Calculated properties

## trigonal In4Al2As3Sb3 [P3m1, No. 156], cell parameters taken from In4Ga2As3Sb3
DFT-PBEsol results
remark: without LO-TO splitting
highest optical phonon frequency at Γ: 331 cm-1

## GaAl2N2As [Cm]
DFT (LDA) results
remark: doubtful: it includes the strain energy of another functional's geometry
ΔEf: -0.94 eV per atom

## tetragonal B2PAs [P-4m2, No. 115]
DFT-r2SCAN results
lowest zone-center optical phonon frequency (negative if imaginary): 261.2 cm-1

## rhombohedral Al7As5Sb2 [R3m, No. 160]
HISS results
calculated Eg (direct): 1.777 eV
harmonic mean of the directional hole effective masses: 0.311 m₀

## orthorhombic K2CuBi [Cmcm, No. 63]
r2SCAN+D4 results
ΔEf: -0.26 eV per atom

## tetragonal LaIr5Al2 [I4/mmm, No. 139]
PBEsol+SOC results
D(E) averaged from about 0.2 eV below to about 0.2 eV above EF: 0.581 states/eV per atom

## rhombohedral TlAlPAs [R3m, No. 160]
MACE-MPA-0+D3(BJ) (machine-learned potential) results
ΔEf: -0.08 eV per atom

## orthorhombic LiInSi2O6 [C222, No. 21]
DFT (LDA) results
calculated band gap: 3.35 eV